Computed values

formula	symmetry	functional	V/N [Å^3/atom]
orthorhombic LiCaCd	Imma, #74	r²SCAN	25.2